Calculated properties

| Crystal | System | Functional | Remark | Etch product desorption energy [eV] |
|---|---|---|---|---|
| HfF<sub>4</sub>(100) surface with one added formula unit of HfF<sub>4</sub> | reaction HfH2* + 2 F* → HfH2F2(g) at the added Hf atom (originally bonded to 6 F), 1.52 nm² surface cell | r²SCAN+rVV10 | not checked against measurements | 2.44 |
| fluorinated bixbyite Y<sub>2</sub>O<sub>3</sub>(111) with 3.1 F/nm² | reaction Y(OCH3)2* + F* → Y vacancy + YF(OCH3)2(g) at a top Y atom (originally bonded to 3 O and 3 F), 1.94 nm² surface cell | ωB97M-V//r²SCAN+rVV10 | not checked against measurements | 9.11 |
| fluorinated m-HfO<sub>2</sub>(-111), F areal density 18.3 × 10¹⁴ cm⁻² | reaction Hf(py)* + 4 F* → Hf vacancy + HfF4(py)(g) (py = pyridine) at a top Hf atom (originally bonded to 6 F; already out on the surface, 6.3 Å from its lattice site), with surface reconstruction, 1.31 nm² surface cell | rev-vdW-DF2//r²SCAN+rVV10 | not checked against measurements; the surface has many rebuilt forms, and lower ones may exist; the surface is metastable, as it has a lower form | 2.42 |
| bare MgO(100) | reaction MgCl2(THF)2* + 2 H* (on O) → Mg vacancy holding 2 H + MgCl2(THF)2(g) at a top Mg atom (originally bonded to 5 O), 1.41 nm² cell | HSE06-D3(BJ)//r²SCAN+rVV10 | not checked against measurements; a state may be metastable | 2.90 |
| GaF3(01-12) with one added GaF3 unit | reaction Ga(PMe3)* + 3 F* → GaF3(PMe3)(g) at the added Ga atom (originally bonded to 6 F), 2.01 nm² cell | rev-vdW-DF2//r²SCAN+rVV10 | not checked against measurements; a state may be metastable | 2.59 |
| LaF<sub>3</sub>(0001) | reaction La(CH3CN)2* + 3 F* → La vacancy + LaF3(CH3CN)2(g) at a top La atom (originally bonded to 9 F), 1.33 nm² surface cell | rev-vdW-DF2//r²SCAN+rVV10 | not checked against measurements; a state may be metastable | 4.45 |
| amorphous HfF4 | reaction Hf(NMe2)3* + F* → Hf vacancy + HfF(NMe2)3(g) at a top Hf atom (originally bonded to 6 F), 1.39 nm² cell | r²SCAN+rVV10 | not checked against measurements; a state may be metastable; one site of one small amorphous model | 3.43 |
| α-AlF<sub>3</sub>(01-12) with a single AlF<sub>3</sub> ad-unit | reaction Al(DME)* + 3 F* → AlF3(DME)(g) (DME = 1,2-dimethoxyethane) at the added Al atom (originally bonded to 5 F), 1.92 nm² surface cell | r²SCAN+rVV10 | not checked against measurements; a state may be metastable | 3.83 |
| CuBr(110) | reaction Cu(NH3)* + Br* → Cu vacancy + CuBr(NH3)(g) at a top Cu atom (originally bonded to 3 Br), 1.78 nm² surface cell | HSE06-D3(BJ)//r²SCAN+rVV10 | not checked against measurements; the whole slab distorted, so it may not be the real surface | 2.24 |
| YF<sub>3</sub>(010) | reaction YI3* → Y vacancy + YI3(g) at a top Y atom (originally bonded to 8 F), 1.66 nm² surface cell | ωB97M-V//r²SCAN+rVV10 | not checked against measurements | 6.55 |
| (110)-oriented α-PdCl<sub>2</sub> | reaction Pd(PMe3)2* + 2 Cl* → Pd vacancy + PdCl2(PMe3)2(g) at a top Pd atom (originally bonded to 4 Cl), 1.55 nm² surface cell | RPBE//r²SCAN+rVV10 | not checked against measurements; a state may be metastable | 0.07 |
| fluorinated (0001)-oriented alpha-phase Al<sub>2</sub>O<sub>3</sub>, fluorine areal density 15.3×10¹⁴ cm⁻² | reaction Al(NH2)3* → Al vacancy + Al(NH2)3(g) at a top Al atom (originally bonded to 3 O and 3 F), 1.37 nm² surface cell | RPBE//r²SCAN+rVV10 | not checked against measurements | 2.26 |